Pb4Hg2Se5Te (P-3m1) was studied in r2SCAN meta-GGA, where its density of states N(E) averaged over approximately E_F ± 0.4 eV equals 0.191 states/eV per atom.
BaPtSi3 (I4mm) was studied in optB86b-vdW, where its V/N equals 19.7 Å3/atom.